compound; space group; case; theory; remark; result
Hf2C; #164; -; GGA-PBEsol; -; "DOS within ~0.4 eV of EF 0.705 states/eV per atom; shear modulus (VRH average) 69.27 GPa; VRH Young's modulus 178.7 GPa; second-order elastic constant C11 323.6 GPa; second-order elastic constant C12 53.16 GPa; second-order elastic constant C13 63.18 GPa"
CaAuZn2Ge; #107; neutral Ge on the Au site (GeAu), supercell of 25 atoms; optB86b-vdW; -; DOS within ~0.4 eV of EF 0.313 states/eV per atom
CrSnO2; #166; F atom occupying an O lattice site (FO), substituted fraction x = 1/14; HSE06 hybrid DFT; doubtful; DOS within ~0.4 eV of EF 0.122 states/eV per atom
Ir4Ru; #87; -; r2SCAN meta-GGA; -; DOS within ~0.4 eV of EF 0.882 states/eV per atom
Ti17AlS18; #160; -; HSE06 hybrid DFT; -; DOS within ~0.4 eV of EF 0.178 states/eV per atom
Pd2AgZn; #123; neutral Ag on the Pd site (AgPd), supercell of 32 atoms; HSE06 hybrid DFT; -; DOS within ~0.4 eV of EF 0.202 states/eV per atom
CaYRh4Ge4; #123; -; HSEsol; -; DOS within ~0.4 eV of EF 0.290 states/eV per atom
TiNbCSn; P-3m1; neutral Nb-on-Ti antisite, 32-atom cell; HSE12s; -; DOS within ~0.4 eV of EF 0.421 states/eV per atom
LaZn2GaGe; #129; neutral Ge vacancy (VGe), supercell of 40 atoms; HSE06 hybrid DFT; -; DOS within ~0.4 eV of EF 0.219 states/eV per atom
TiCo6P4; #187; Cl atom occupying a P lattice site (ClP) (6-fold site), substituted fraction x = 1/12; HISS; -; DOS within ~0.4 eV of EF 0.296 states/eV per atom
Ca6Pd5; #12; Au atom occupying a Pd lattice site (AuPd) (site 1 of 3), substituted fraction x = 1/15; GGA-PBEsol; -; DOS within ~0.4 eV of EF 0.391 states/eV per atom
Mg3HfCo8; #156; neutral Hf on the Co site (HfCo) (site 4 of 4), supercell of 36 atoms; r²SCAN+rVV10; -; "DOS within ~0.4 eV of EF 0.772 states/eV per atom; spin polarization near EF -48.74 %; M_tot per cell 33.34 μ_B; maximum atom-resolved spin moment 1.844 μ_B"
MnCoP6; C2/m; -; GGA-PBEsol; -; "DOS within ~0.4 eV of EF 0.417 states/eV per atom; spin polarization near EF -72.50 %; maximum atom-resolved spin moment 1.674 μ_B"
Y8GeAs4S3; #166; Sb atom occupying an As lattice site (SbAs) (site 2 of 2), substituted fraction x = 1/8; HSE06 hybrid DFT; -; DOS within ~0.4 eV of EF 0.201 states/eV per atom
BaMn2Sn2; #139; neutral Ba vacancy (VBa), supercell of 25 atoms; GGA-PBEsol; -; "DOS within ~0.4 eV of EF 0.524 states/eV per atom; M_tot per cell 0.000 μ_B; maximum atom-resolved spin moment 3.650 μ_B"
Hf3Co2Ni2Si5; #25; -; AM05; -; DOS within ~0.4 eV of EF 0.584 states/eV per atom